Q: What does LDA give for the (11-20) surface plane of LaKS₂ in R-3m (slab thickness = 10.6 Å) (remark: doubtful: it includes the strain energy of another functional's geometry)?
A: The surface energy is 0.82 J m-2.

Task: estimate the optB88-vdW result for a neutral magnesium-on-barium antisite in Ag₇MgBa₂ in P-4m2 (30-site supercell, all Δμ = 0 relative to the elemental phases) (remark: doubtful: it includes the strain energy of another functional's geometry).
Answer: formation enthalpy 1.71 eV

Task: estimate the PBEsol result for a sulfur-on-boron substitution in WB in C2/c (1 out of 14).
Answer: substitutional energy 3.90 eV

Q: What does OFR2 give for Pd substituting for Cu in Cu2HgSnTe4 in I-42m (1 in 8)?
A: The calculated gap between the highest occupied and lowest unoccupied levels is 0.000 eV.

Q: What does LDA give for the (10-10) surface of InTeS2 in R-3m (4.4 Å film) (remark: doubtful: it includes the strain energy of another functional's geometry)?
A: The surface energy is 0.62 J m-2.

Q: What does r2SCAN give for a neutral Zr vacancy in Zr6CN2 in P-31m (27-atom cell)?
A: The average outward displacement of the defect's nearest neighbors is 0.141 angstrom and the maximum change in position of a host atom is 0.164 angstrom.

Task: estimate the PBEsol result for the (110) surface plane of SnVS₄ in Imma (slab thickness = 9.8 Å).
Answer: workfunction 5.61 eV

Task: estimate the HISS result for an antimony-on-phosphorus substitution in Y₈As₄P₃S in R-3m (1 out of 6).
Answer: electronic density of states near the Fermi level (within about 0.4 eV) 0.141 states/eV per atom

Task: estimate the PET-OMat-S (machine-learned potential) result for a neutral Mo-on-Ni antisite in MoNiAu2 in P4mm (32-atom cell, from the pure elements).
Answer: formation enthalpy 0.63 eV

Q: What does r2SCAN give for Ca substituting for Sr (3-fold site) in Sr5Pt2Sn in I4/mcm (10% Ca)?
A: The electronic density of states near the Fermi level (within about 0.4 eV) is 0.530 states/eV per atom.

Q: What does SevenNet-0 (machine-learned potential) give for Co5Al in P-62m?
A: The min. optical phonon freq. at Γ (imag. as negative) is 130.6 1/cm.

Q: What does HSE06 give for P substituting for N in ScZr4N4 in I4/m (1 in 16)?
A: The electronic density of states near the Fermi level (within about 0.4 eV) is 0.291 states/eV per atom.

Task: estimate the r²SCAN+SOC result for a germanium-on-gallium substitution (next to 2 As and 2 P) in Al₂Ga₃P₂As₃ in C2 (16.7% Ge doping).
Answer: calculated widest DOS gap near the Fermi level EF 1.348 eV and calculated gap between the highest occupied and lowest unoccupied levels 0.000 eV

Q: What does PET-OMat-S (machine-learned potential) give for Ga₂Al₂Li₄Te₅Se₃ in P1?
A: The mean atomic volume is 27.9 A^3/atom.

Q: What does PBEsol give for the (001) surface of NiB in Pnma (11.8 Å film)?
A: The surface energy is 2.26 J m-2.

Task: estimate the HSE06 result for a neutral barium vacancy defect (next to 3 Rh) in AgRh₃Ba₈ in R-3m (24-site supercell, all Δμ = 0 relative to the elemental phases) (remark: doubtful: it includes the strain energy of another functional's geometry).
Answer: formation enthalpy 2.72 eV

Task: estimate the PBEsol result for the (010) surface plane of Al₂PN in Cm (slab thickness = 10.4 Å).
Answer: calculated Eg 2.37 eV

Q: What does HSE06 give for Ti3Ru in P4/mmm (remark: doubtful: it includes the strain energy of another functional's geometry)?
A: The formation energy per atom is -0.44 eV per atom.

Q: What does PET-MAD-S 1.6 (machine-learned potential) give for a tantalum-on-calcium substitution in IrCaB in C2/m (1 out of 12) (remark: doubtful)?
A: The substitutional energy is 2.36 eV.

Task: estimate the r2SCAN result for an oxygen-on-nitrogen substitution (next to 2 In, 2 Sc and 2 Y) in In₃Sc₄YN₈ in C2/m (1 out of 16).
Answer: substitutional energy -2.47 eV

Task: estimate the PBEsol result for Ni₂Ru₆Sc₃Y in R3m.
Answer: formation energy per atom -0.37 eV per atom

Q: What does SCAN+rVV10 give for a molybdenum-on-phosphorus substitution in PH₄I in P4/nmm (1 out of 8) (remark: doubtful: it includes the strain energy of another functional's geometry)?
A: The substitutional energy is 4.19 eV.

Q: What does mBEEF give for Ga₃Al₃PAs₂Sb₃ in Cm (remark: doubtful: it includes the strain energy of another functional's geometry)?
A: The formation energy per atom is -0.35 eV per atom.

Task: estimate the r2SCAN result for the (010) surface of MnPt5Ni6 in Cmmm (11.2 Å film) (remark: doubtful).
Answer: surface energy 2.13 J m-2

Q: What does HSEsol give for the (100) surface of Zr4NbN4 in I4/m (3.5 Å film) (remark: doubtful: it includes the strain energy of another functional's geometry)?
A: The surface energy is 2.45 J m-2.

Q: What does LDA give for an indium-on-tin substitution in SnCoTi₄ in P4/mcc (1 out of 4) (remark: doubtful: it includes the strain energy of another functional's geometry)?
A: The substitutional energy is 0.45 eV.

Q: What does LDA give for a phosphorus-on-carbon substitution in W₂C in Pbcn (25% P doping)?
A: The electronic density of states near the Fermi level (within about 0.4 eV) is 0.515 states/eV per atom.

Q: What does r²SCAN+rVV10 give for a neutral Ni-on-Zn antisite (next to 10 Zn) in YNiZn11 in P-1 (26-atom cell, from the pure elements) (remark: doubtful: it includes the strain energy of another functional's geometry)?
A: The formation enthalpy is -0.34 eV.

Q: What does PBEsol give for Ga₄Mn₂MoTa₅C₄ in Cm (near pair)?
A: The electronic density of states near the Fermi level (within about 0.4 eV) is 0.485 states/eV per atom, the spin polarization near the Fermi level is -5.58 %, the total magnetization of the cell is 4.31 Bohr magnetons and the largest on-site spin moment is 1.139 Bohr magnetons.

Task: estimate the r2SCAN result for the (001) surface plane of Sn₂HfGeO₈ in Immm (slab thickness = 10.0 Å).
Answer: calculated Eg 1.48 eV

Q: What does LDA give for the (110) surface of Zr4Al in I4/m (19.8 Å film)?
A: The electronic density of states near the Fermi level (within about 0.2 eV) is 1.368 states/eV per atom.

Q: What does r2SCAN give for the (10-10) surface plane of RuB in P6₃/mmc (slab thickness = 12.3 Å)?
A: The mean distance to the closest neighbouring atom is 2.130 angstrom, the extent of the slab's atomic coordinates along the surface normal is 11.04 angstrom and the closest atom–atom distance is 2.079 angstrom.